Computed values

## tetragonal ZrGaSe (P4/nmm), (100) facet, t_film = 3.7 Å
LDA results
remark: doubtful: it includes the strain energy of another functional's geometry
surface energy σ: 0.99 J/m²

## monoclinic LaAs2 (P2_1/c), (001) facet, t_film = 10.2 Å
HSE06 results
surface energy σ: 0.99 J/m²

## monoclinic ordered Ga1.5Al0.5NAs (Cm), (010) facet, t_film = 8.9 Å
GGA-PBEsol results
surface energy σ: 0.07 J/m²

## monoclinic Zr2CoGa (P2_1/m), (100) facet, t_film = 10.2 Å
r²SCAN+rVV10 results
remark: doubtful: it includes the strain energy of another functional's geometry
surface energy σ: 1.64 J/m²

## tetragonal Cu2ZnBr4 (I-42m), (101) facet, t_film = 10.0 Å
HSE06 results
surface energy σ: 0.07 J/m²

## cubic VMn2As (Fm-3m), (110) facet, t_film = 4.0 Å
r²SCAN results
remark: doubtful
surface energy σ: 0.92 J/m²

## cubic RhNiCuZn (F-43m), (110) facet, t_film = 10.2 Å
vdW-DF-cx results
remark: doubtful: it includes the strain energy of another functional's geometry
surface energy σ: 2.31 J/m²

## orthorhombic La2AgCu (Pmn2_1), (100) facet, t_film = 7.0 Å
SevenNet-0 (machine-learned potential) results
surface energy σ: 0.63 J/m²

## Pt7Cu4 (P-1), (010) surface, 9.2 Å film
vdW-DF-cx results
remark: doubtful: it includes the strain energy of another functional's geometry
surface energy σ: 2.48 J/m²

## hexagonal CaPd2Sn (P6_3/mmc), (10-10) facet, t_film = 11.8 Å
GGA-PBEsol results
surface energy σ: 1.28 J/m²

## rhombohedral Sr2CuGa (R3m), (11-20) facet, t_film = 8.7 Å
HISS results
remark: doubtful: it includes the strain energy of another functional's geometry
surface energy σ: 0.63 J/m²

## PtPd2Cu (Cmcm), (010) surface, 7.7 Å film
HSE12s results
remark: doubtful: it includes the strain energy of another functional's geometry
surface energy σ: 1.48 J/m²

## orthorhombic IrB (Cmcm), (100) facet, t_film = 4.0 Å
LDA results
remark: doubtful: it includes the strain energy of another functional's geometry
surface energy σ: 3.05 J/m²

## orthorhombic CdZn2Te3 (Cmc2_1), (100) facet, t_film = 19.7 Å
PET-OMat-S (machine-learned potential) results
surface energy σ: 0.18 J/m²

## monoclinic NaLiZnSe2 (C2/m), (110) facet, t_film = 7.6 Å
HSE06 results
surface energy σ: 0.49 J/m²

## HfNbAg (P4/nmm), (100) surface, 5.1 Å film
r²SCAN results
surface energy σ: 2.01 J/m²

## tetragonal CeCoSb2 (P4/nmm), (100) facet, t_film = 8.6 Å
LDA results
remark: doubtful: it includes the strain energy of another functional's geometry
surface energy σ: 1.00 J/m²

## orthorhombic InGa2N2As (Imm2), (100) facet, t_film = 3.4 Å
GGA-PBEsol results
surface energy σ: 0.51 J/m²

## monoclinic Ga2AlAs3 (C2), (100) facet, t_film = 18.0 Å
LDA results
surface energy σ: 0.88 J/m²

## orthorhombic ordered AgCl0.5Br0.5 (Fmm2), (100) facet, t_film = 16.8 Å
HSE06 results
surface energy σ: 0.08 J/m²

## tetragonal LaPdGeN (P4/nmm), (100) facet, t_film = 5.9 Å
r²SCAN results
surface energy σ: 1.18 J/m²

## Nb5WMo4 (P4/mmm), (101) surface, 12.5 Å film
HSE06 results
remark: doubtful: it includes the strain energy of another functional's geometry
surface energy σ: 3.32 J/m²

## InAl8 (I4/mmm), (100) surface, 8.8 Å film
r²SCAN results
remark: doubtful: it includes the strain energy of another functional's geometry
surface energy σ: 0.84 J/m²

## IrIn3 (Pnma), (110) surface, 5.5 Å film
r²SCAN+SOC results
remark: doubtful: it includes the strain energy of another functional's geometry
surface energy σ: 0.89 J/m²